{"formula": "elementary step Al(CH3)2Cl2* + Ti(CH3)Cl2* → Ti(CH3)2Cl2* + Al(CH3)Cl2* on the Al-terminated (110) surface of γ-TiAl", "xc": "RPBE//rev-vdW-DF2", "remark": "may include the slab's own magnetism; only an estimate, as no saddle converged", "barrier height from the separately adsorbed reactants [eV]": 1.05}
{"formula": "reaction Ru(Me-amd)* + O* → Ru(CH3NC(CH3)NCH2)* + OH* on Ru(0001)", "case": "Me-amd: N,N'-dimethylacetamidinate", "xc": "RPBE//rev-vdW-DF2", "remark": "the barrier may be too low, as DFT didn't follow the whole path", "barrier height from the separately adsorbed reactants [eV]": 1.08}
{"formula": "the reaction CH2CHC* + O* → CHCHC* + OH* on Rh(111)", "xc": "r2SCAN+rVV10//rev-vdW-DF2", "remark": "the same calculation in rev-vdW-DF2 missed its lab check; the slab's lower magnetic state isn't used", "barrier height from the separately adsorbed reactants [eV]": 1.41}
{"formula": "NH3* + F* → NH2* + HF* on Si-terminated C54-TiSi2(111)", "xc": "optB88-vdW//rev-vdW-DF2", "remark": "the same calculation in rev-vdW-DF2 missed its lab check", "barrier height from the separately adsorbed reactants [eV]": 0.98}
{"formula": "reaction NH* + O* → OH* + N* on W(110)", "xc": "r2SCAN+rVV10//rev-vdW-DF2", "remark": "the same calculation in rev-vdW-DF2 missed its lab check", "barrier height from the separately adsorbed reactants [eV]": 1.74}
{"formula": "the reaction IrCl(CO)3* + Si(CH3)3* → Ir(CO)3* + SiCl(CH3)3* on Ir(111)", "xc": "RPBE//rev-vdW-DF2", "barrier height from the separately adsorbed reactants [eV]": 1.26}
{"formula": "the reaction Si3H8* + Cl* → SiH3SiH2SiH2* + HCl* on Ru/Si-terminated CsCl-type RuSi(110)", "xc": "RPBE//rev-vdW-DF2", "remark": "an adsorbate has partly split", "barrier height from the separately adsorbed reactants [eV]": 1.16}
{"formula": "the reaction HF* + O* → OH* + F* on Al-terminated θ-CuAl2(001)", "xc": "rev-vdW-DF2", "remark": "this method missed its lab check; a lower minimum lies just before the saddle", "barrier height from the separately adsorbed reactants [eV]": 0.45}
{"formula": "CH3C(CH2)(CH3)NH2* + O* -> CH3C(CH)(CH3)NH2* + OH* on Mo (110)", "xc": "optB88-vdW//rev-vdW-DF2", "remark": "the same calculation in rev-vdW-DF2 missed its lab check", "barrier height from the separately adsorbed reactants [eV]": 1.46}
{"formula": "Langmuir–Hinshelwood reaction between Mo(NH2)Cl3* and H* giving Mo(NH2)Cl2* and HCl* on Mo/N-terminated beta-Mo2N(001)", "xc": "r2SCAN+rVV10//rev-vdW-DF2", "remark": "the same calculation in rev-vdW-DF2 missed its lab check; may include the slab's own magnetism; the program warned about an electronic state; only an estimate, as no saddle converged", "barrier height from the separately adsorbed reactants [eV]": 2.74}
{"formula": "Si2H6* + I* -> SiH3SiH2* + HI* on Cu (111)", "xc": "r2SCAN+rVV10//rev-vdW-DF2", "remark": "the same calculation in rev-vdW-DF2 missed its lab check; an adsorbate has partly split; close to its periodic image, so may depend on the cell's size; only an estimate, as no saddle converged", "barrier height from the separately adsorbed reactants [eV]": 1.76}
{"formula": "CH2NC(CH3)NC* + O* -> CHNC(CH3)NC* + OH* on Co (0001)", "xc": "rev-vdW-DF2", "remark": "this method missed its lab check", "barrier height from the separately adsorbed reactants [eV]": 1.03}
{"formula": "Ti(C2H5)I3* + H* → TiI3* + C2H6* on Al-terminated Al3Ti(110)", "xc": "rev-vdW-DF2", "remark": "this method missed its lab check", "barrier height from the separately adsorbed reactants [eV]": 0.93}
{"formula": "the reaction IrF5* + AlH3F* → IrHF5* + AlH2F* on Al/Ir-terminated IrAl(110)", "xc": "optB88-vdW//rev-vdW-DF2", "remark": "the same calculation in rev-vdW-DF2 missed its lab check; only an estimate, as no saddle converged", "barrier height from the separately adsorbed reactants [eV]": 1.01}
{"formula": "surface reaction Si2H6(ads) + F(ads) → SiH3SiH2(ads) + HF(ads) on Si-terminated hexagonal MoSi2(10-11)", "xc": "rev-vdW-DF2", "remark": "this method missed its lab check", "barrier height from the separately adsorbed reactants [eV]": 1.59}